First-principles data

monoclinic CaSrNaGeN3 [C2/c]; r2SCAN; volume: 15.0 Å³/atom
tetragonal Ag2LiSb [I4/mmm]; PBEsol; density: 7.91 g/cm³; energy above competing phases: 14 meV/atom; states at Fermi level: 0.22 per eV per atom
monoclinic MoSiO4 [Cc]; r2SCAN+U; energy of formation: -2.41 eV/atom
tetragonal V7SbO20(100) [P4/n]; r2SCAN+rVV10; surface energy: 0.65 J/m2
wurtzite BeO [P63mc]; r2SCAN; electronic permittivity: 2.95; lowest optical vibration at Γ: 340 cm⁻¹; highest vibration at Γ, with the longitudinal shift: 1112 cm⁻¹; mean frequency of the polar vibrations: 720 cm⁻¹; vs measured: electronic permittivity = 2.95 (square of refractive index)
rhombohedral Ru3CoSb9Te3(11-20) [R3], spin-restricted; r2SCAN; surface energy: 0.89 J/m2
KVCl6 [C2/c]; r2SCAN+rVV10; bulk modulus: 19 GPa
rhombohedral BiSb2As [R3m]; r2SCAN+rVV10; shear modulus: 24 GPa; Young's modulus: 60 GPa